Computed values

amorphous HfO2/amorphous Al2O3 heterostructure, O atom (bonded to 2 Hf at 1.93 to 1.94 Å with an angle of 154°; 5.7 Å from the defect's centre; 4.7 Å into the amorphous HfO2 from the interface) at an O vacancy (charge -1; spin moment 1 μB; 1.7 Å into the amorphous HfO2 from the interface) in a stack
functional: PBEsol ΔSCF on HSE06 geometries
remark: atoms' shifts narrowly missed their lab check; one small model of the interface; includes a wider rearrangement of the stack
initial-state part of the O 1s shift (relative to the same atom without the defect): 0.05 eV
final-state (screening) part of the O 1s shift (relative to the same atom without the defect): 0.06 eV

ligand-exchange pathway from ZrF4 + SiH2Cl2 to ZrClF3 + SiH2ClF in the gas phase
functional: CCSD(T)//ωB97X-D3(BJ)
remark: not checked against measurements
reaction enthalpy at 298 K: -26.0 kJ/mol

a-Si3N4 surface bearing 4.3 NH2 groups and 4.3 NH groups per nm², reaction Ru(tmm)(CO)3 → Ru(tmm)(CO)2* + CO (Ru(tmm)(CO)3 = tricarbonyl(trimethylenemethane)ruthenium) at a full inhibitor layer of 2,2,6,6-tetramethyl-3,5-heptanedione (enol) (bound by Hthd + NH2* → C11H19O2* + NH3; 1.7 per nm²), cell footprint 1.16 nm², gas pressure set to 10 Pa
functional: transition-state theory on rev-vdW-DF2//r²SCAN+rVV10
remark: not checked against measurements; from a constrained structure, not a true saddle; its edge-sharing tetrahedra may be unusually reactive; one patch of a glass that a learned potential made; the final products' energy is unknown; the slab has a lower form; with estimated vibrations
log10 of the net rate per site in s⁻¹, ignoring competing reactions (150 °C): -58.7
log10 of the net rate per site in s⁻¹, ignoring competing reactions (250 °C): -47.5
log10 of the net rate per site in s⁻¹, ignoring competing reactions (350 °C): -39.9

a-InGaZnO (In:Ga:Zn = 1:1:4), O atom (bonded to 1 In, 1 Ga and 1 Zn at 1.87 to 2.15 Å), non-defective cell, melt-quench realization 1
functional: HSE06 on r²SCAN geometries
remark: such values missed their lab check; a learned potential made the glass
quadrupole coupling C_Q of ¹⁷O: 5.45 MHz

arsenic triselenide in C2/m, no. 12, Al on the As site (Al_{As}), Wyckoff position 4i, 6-fold coordinated by Se at 2.68 Å on average, chemical potentials chosen to minimize the formation energy, μ_Al = -2.17 eV and μ_As = 0 eV referenced to the elements
functional: r²SCAN+rVV10 with HSE06 band edges
remark: not checked against measurements
formation energy with Fermi level at valence band top (charge 0): -0.05 eV
formation energy with Fermi level in mid gap: -0.05 eV

thermal ALD of Rh on Rh(111) from Rh(C2H4)2(acac), then (CH3)2NNH2, doses: 10 Pa for 2 s then 100 Pa for 10 s, with 5 s purges, acac: acetylacetonate
functional: a mean-field microkinetic model on RPBE//rev-vdW-DF2 (worse than guessing on published processes)
remark: this model missed its lab check; the model has no sink for the precursor's carbon, so any that stays limits growth; no growth of Rh; that may be false, as this functional puts deposition too far uphill
net Rh growth per cycle (100 °C): 0.00 atoms/nm²
net Rh growth per cycle (200 °C): 0.00 atoms/nm²
net Rh growth per cycle (300 °C): 0.00 atoms/nm²
net Rh growth per cycle (400 °C): 0.00 atoms/nm²

zinc-blende aluminum phosphide in F-43m, no. 216, B interstitial (B_{i})
functional: hybrid DFT (HSE06)
remark: a lower state may be missing; a charge may not be stable; this method missed its lab check
transition level above valence band (+3/+2): 0.48 eV
transition level below conduction band (+3/+2): 1.80 eV
transition level above valence band (+2/+1): 0.62 eV
transition level below conduction band (+2/+1): 1.67 eV

α-cristobalite SiO2(101) with 4.9 NH2 per nm², C atom (in C3H9Si; bonded to 3 H and Si; one of 3 alike) of the adsorbed product of the step N-H* + SiMe3(NMe2) → N-SiMe3* + HNMe2, coverage 0.61 per nm²
functional: r²SCAN ΔSCF on r²SCAN+rVV10 geometries
remark: its lab check passed, but had no case like this; one of several forms of this termination; the surface is metastable, as it has a lower form; the product may have lower forms
core-level C 1s binding energy (from the vacuum level of the adsorbate-free surface, calibrated to one measured line): 288.59 eV